First-principles data

densified SiO2 glass, one Ar atom, bottleneck geometry for a single cell: centre to nearest atom of the empty glass 1.99 Å, ring composition 9 Si and 9 O, shortest guest–glass separation Ar···O 2.54 Å | r2SCAN+rVV10 (remark: not checked against measurements; the glass is a bond-switching model) | energy barrier for permeation from the gas phase to the highest saddle point on the most favourable path through the glass: 2.20 eV | diffusion barrier (highest point on the lowest-barrier path through the glass, relative to the lowest-energy site): 2.17 eV | permeation-barrier zero-point correction ΔE_ZPE: 0.03 eV
porous organosilicate glass (SiCOH) with two methyl groups to three Si (modelled as Si27C18O45H54), one H2 molecule, at one cell's bottleneck, centred 2.78 Å from the nearest atom of the undisturbed glass, closest contact H to H 2.83 Å | rev-vdW-DF2 on r2SCAN+rVV10 geometries (remark: not checked against measurements; the glass is a bond-switching model; a lower path may be missing) | energy barrier for permeation from the gas phase to the highest saddle point on the most favourable path through the glass: -0.06 eV | diffusion barrier (highest point on the lowest-barrier path through the glass, relative to the lowest-energy site): 0.04 eV